Calculated properties

unmodified cobalt (0001), ordered monolayer of the alkyne C8H6 (R-C≡CH → RCC* + ½ H2, R = phenyl), 3.17 molecules per nm², 1 per cell
functional: rev-vdW-DF2
remark: not checked against measurements
reaction energy per molecule (from the uncoated surface and the gas, negative if favourable): -2.44 eV
reaction energy per area (from the uncoated surface and the gas, negative if favourable): -7.8 eV/nm²
work function of the uncoated surface: 5.23 eV

unmodified copper (110), ordered monolayer of the carboxylic acid C11H5F17O2 (R-COOH → RCOO* + ½ H2, R = 1H,1H,2H,2H-perfluorodecyl), 2.79 molecules per nm², 1 per cell
functional: optB88-vdW on rev-vdW-DF2 geometries
remark: not checked against measurements; a thicker slab binds a little more weakly
reaction energy per molecule (from the uncoated surface and the gas, negative if favourable): -2.28 eV

clean rutile TiO$_2$(110) slab, ordered monolayer of the thiol C11H24S (R-SH → RS* + H*, R = undecyl, H* on a surface anion), 3.49 molecules per nm², 2 per cell
functional: optB88-vdW on rev-vdW-DF2 geometries
remark: not checked against measurements; sensitive to the slab's thickness; protons moved, so the layer isn't quite the equation's product
reaction energy per molecule (from the uncoated surface and the gas, negative if favourable): -2.10 eV

unpassivated (10$\bar{1}$0) face of wurtzite ZnO, ordered monolayer of the thiol C11H25NS (R-SH → RS* + H*, R = 11-aminoundecyl, H* on a surface anion), 2.98 molecules per nm², 1 per cell
functional: rev-vdW-DF2
remark: not checked against measurements
reaction energy per molecule (from the uncoated surface and the gas, negative if favourable): -2.83 eV
reaction energy per area (from the uncoated surface and the gas, negative if favourable): -8.4 eV/nm²

Si(111), with one OH on each top Si atom, ordered monolayer of the aminosilane C10H17NSi (O-H* + R-SiMe2(NMe2) → O-SiMe2R* + HNMe2, R = phenyl), 2.23 molecules per nm², 2 per cell
functional: optB88-vdW on rev-vdW-DF2 geometries
remark: not checked against measurements
reaction energy per molecule (from the uncoated surface and the gas, negative if favourable): -1.23 eV

bare tetragonal SrTiO3(001), SrO-ended, ordered monolayer of the phosphonic acid C6H7O3P (R-PO(OH)2 → RPO3H* + H*, R = phenyl, H* on a surface anion), 2.2 molecules per nm², 2 per cell
functional: r²SCAN+rVV10 on rev-vdW-DF2 geometries
remark: not checked against measurements; protons moved, so the layer isn't quite the equation's product; includes a rearrangement of the surface
reaction energy per molecule (from the uncoated surface and the gas, negative if favourable): -3.88 eV

unmodified platinum (111), ordered monolayer of C6H6O (R-OH → RO* + ½ H2, R = phenyl), 4.28 molecules per nm², 2 per cell
functional: rev-vdW-DF2
remark: not checked against measurements
reaction energy per molecule (from the uncoated surface and the gas, negative if favourable): -0.12 eV
reaction energy per area (from the uncoated surface and the gas, negative if favourable): -0.5 eV/nm²
work function of the uncoated surface: 5.99 eV

unmodified silver (111), ordered monolayer of the phosphonic acid C11H26NO3P (R-PO(OH)2 → RPO3H* + ½ H2, R = 11-aminoundecyl), 3.47 molecules per nm², 1 per cell
functional: BEEF-vdW on rev-vdW-DF2 geometries
remark: not checked against measurements
reaction energy per molecule (from the uncoated surface and the gas, negative if favourable): -1.48 eV
work function of the uncoated surface: 4.68 eV

unmodified aluminum (111), ordered monolayer of the thiol C12H26S (R-SH → RS* + ½ H2, R = dodecyl), 4.15 molecules per nm², 2 per cell
functional: BEEF-vdW on rev-vdW-DF2 geometries
remark: not checked against measurements; a thicker slab binds a little more weakly
reaction energy per molecule (from the uncoated surface and the gas, negative if favourable): -1.83 eV

bare (111) surface of Cu$_2$O, ordered monolayer of the carboxylic acid C12H25NO2 (R-COOH → RCOO* + H*, R = 11-aminoundecyl, H* on a surface anion), 3.23 molecules per nm², 1 per cell
functional: r²SCAN+rVV10 on rev-vdW-DF2 geometries
remark: not checked against measurements; a non-stoichiometric surface may be more stable; protons moved, so the layer isn't quite the equation's product; includes a rearrangement of the surface
reaction energy per molecule (from the uncoated surface and the gas, negative if favourable): -2.49 eV

uncoated hexagonal La$_2$O$_3$ (0001), ordered monolayer of the sulfonic acid C18H38O3S (R-SO3H → RSO3* + H*, R = octadecyl, H* on a surface anion), 2.99 molecules per nm², 2 per cell
functional: r²SCAN+rVV10 on rev-vdW-DF2 geometries
remark: not checked against measurements; includes a rearrangement of the surface
reaction energy per molecule (from the uncoated surface and the gas, negative if favourable): -4.34 eV

hydroxylated rutile SnO2(110), with 4.7 terminal OH and 4.7 bridging OH per nm², ordered monolayer of the aminosilane C10H17NSi (O-H* + R-SiMe2(NMe2) → O-SiMe2R* + HNMe2, R = phenyl), 3.11 molecules per nm², 2 per cell
functional: rev-vdW-DF2
remark: not checked against measurements; sensitive to the slab's thickness
reaction energy per molecule (from the uncoated surface and the gas, negative if favourable): -0.35 eV
reaction energy per area (from the uncoated surface and the gas, negative if favourable): -1.1 eV/nm²